Q: What does DLPNO-CCSD(T)/CBS//B3LYP-D4 plus ωB97M-V/SMD solvation give for the cleavage of the B–O bond in the borosilicate glass model cluster B(OH)2-OSi(OH)3 by aqueous HF (1 explicit waters beyond the reactants, c(etchant) = 1 mol/L, associative) (remark: this method missed its lab check)?
A: The G(INT3, adduct) − G(separated reactants) at 25 °C is 44.7 kJ mol⁻¹ and the relative Gibbs energy of the post-reaction complex (25 °C, separated reactants as zero) is 12.3 kJ mol⁻¹.

Task: estimate the PBE0-D3(BJ)/SMD//B3LYP-D4 result for silicon–oxygen bond rupture by F⁻ in water for the SiF3–OTi(OH)3 cluster representing titanium silicate (microsolvated by 3 extra waters, 1 mol/L etchant, associative route) (remark: this method missed its lab check; includes the metal's uptake of water; the metal may hold too few waters; forms with a further bridge, which can be much lower, were left out).
Answer: G(INT3, adduct) − G(separated reactants) at 25 °C 2.5 kJ mol⁻¹, relative Gibbs energy of TS4 (Si-O bond breaking, 25 °C, separated reactants set to zero) 43.5 kJ mol⁻¹ and relative Gibbs energy of the post-reaction complex (25 °C, separated reactants as zero) 3.1 kJ mol⁻¹

Q: What does ωB97M-V/C-PCM//B3LYP-D4 give for aqueous Si-O scission with OH⁻ as the etching species (Si(OSiH3)F2-OSiH3 cluster for SiO2) (microsolvated by 6 extra waters, 1 mol/L etchant, associative route) (remark: this method missed its lab check)?
A: The G(INT3, adduct) − G(separated reactants) at 25 °C is 18.5 kJ mol⁻¹, the ΔG(TS4) vs. separated reactants (H transfer, 25 °C) is 21.2 kJ mol⁻¹, the relative Gibbs energy of intermediate 4 (adduct, 25 °C, separated reactants taken as zero) is 8.7 kJ mol⁻¹, the ΔG for forming the fifth intermediate, an adduct, from the separate reactants at 25 °C is 7.0 kJ mol⁻¹ and the relative Gibbs energy of the post-reaction complex (25 °C, separated reactants as zero) is -36.3 kJ mol⁻¹.

Q: What does PBE0-D3(BJ)/SMD//B3LYP-D4 give for Al–P bond oxidation in AlCl2(H2O)-PH2 (AlP cluster model) by aqueous H2O2 (3 extra explicit H2O, [etchant] = 1 M, multistep oxidation pathway) (remark: this method missed its lab check; includes the metal's uptake of water; the metal may hold too few waters)?
A: The ΔG(separated reactants → Int3, 25 °C) with the bond unbroken and a new metal-bound group other than H₂O is -44.2 kJ mol⁻¹, the Gibbs energy of the fourth transition state relative to the separated reactants (P-O forms, Al-P breaks, O-O breaks and 2 H transfers, 25 °C) is 15.6 kJ/mol and the relative Gibbs energy of the post-reaction complex (25 °C, separated reactants as zero) is -420.5 kJ mol⁻¹.